Calculated properties

With LDA (VWN), we obtain for Bi3Cu2Au (space group P-3m1) a mean density of states in a window of roughly ±0.4 eV centred on E_F of 0.435 states/eV per atom. Calculations on FeBiSc2O6 (space group R3) with PET-OMat-S (machine-learned potential) yield a cell volume per atom of 12.5 A^3/atom. Calculations on ScLiS2 (space group P3m1) with HSEsol yield a calculated direct band gap of 2.497 eV. Calculations on ordered HgS0.5Se0.5 (space group Cc) with Stillinger-Weber (force field) yield a compression modulus of 59 GPa. Calculations on SnSi5C6 (space group P3m1) with DFT-PBEsol yield a unit cell dimension a of 3.158 Å, a lattice constant c of 15.57 Å, a mass density of 4.088 g/cm³, a ⟨d_NN⟩ of 1.896 Å, a smallest first-neighbour distance of silicon of 1.841 Å and a longest center-to-vertex distance in the Si coordination polyhedron of 1.926 Å. Calculations on TaAs (space group P63mc) with MACE-MPA-0 (machine-learned potential) yield a cell volume per atom of 18.8 A^3/atom. Calculations on L12 PtPd3 (at the lattice parameters of Pd3Fe) with MACE-MPA-0 (machine-learned potential) yield a G_H of 68.81 GPa, a Hill Young's modulus E_H of 187.1 GPa, a c11 of 270.8 GPa, a c12 of 198.0 GPa, a c44 of 105.2 GPa and a ν (Hill average) of 0.360. With revPBE, we obtain for rock-salt ZnO a calculated band gap of 0.71 eV. When ZnO (phase not stated) is measured, the band gap is 3.37 eV (bulk literature value). With r2SCAN+D3(BJ), we obtain for PbZnNCl (space group P3m1) an orientationally averaged effective hole mass (harmonic average) of 1.158 mₑ. Calculations on an isolated sheet of TiMoZr2Se8 with DFT-PBEsol yield a work function Φ of 5.19 eV. Calculations on WTeMoO9 (space group P-3m1) (P-3m1-ordered, unlike-pair fraction 100%) with hybrid DFT (HSE06) yield a calculated band gap of 2.54 eV. With MACE-MPA-0 (machine-learned potential), we obtain for Cr2TlKF6 (space group Fm-3m) ((001) biaxial strain, ε = +2%) (remark: doubtful: this method may have relaxed the cell to another structure than the given one) a strain energy per atom of -17.97 meV atom⁻¹ and an average in-plane stress (σ_xx + σ_yy)/2 (tensile > 0) of 1.065 GPa.